First-principles data

Q: What does DFT-PBEsol give for Br6In2KSc in R3, rhombohedral?
A: The lattice parameter a is 7.856 Å and the cell parameter along the c axis is 19.50 Å.